Sb at the Σ13 (431)[-111] symmetric tilt grain boundary in bcc Mo, site of lowest segregation energy, one solute atom per 1.01 nm² by r2SCAN -> closest Sb-Mo separation at the solute atom 2.77 Å, Bader partial charge of the Sb impurity atom -0.40 e, Voronoi cell volume of the Sb solute 18.7 Å3